Al3B4N7 [R3m], at 10 GPa; r²SCAN; change in cell volume -3.379 %